Calculated properties

compound	symmetry	case	functional	calculated energy gap [eV]
Sb3Se2	R-3m	(0001) in-plane biaxial strain of -2.4%	HSE06	0.00